Calculated properties

Task: estimate the GGA-PBEsol result for BAlP2 (#156) (remark: without LO-TO splitting).
Answer: ω_max(Γ) 695 cm-1

Task: estimate the GGA-PBE result for MnSnNBi (#156) (remark: not the ground state).
Answer: net spin moment 0.96 Bohr magnetons per atom

Q: What does r²SCAN give for alpha-Ti (P63/mmc)?
A: The density of states within about 0.2 eV of the Fermi energy is 0.876 states/eV per atom and the average vF is 3.230 10⁵ m/s.

Task: estimate the r²SCAN result for PdPtS2 (#164).
Answer: ΔEf -0.17 eV per atom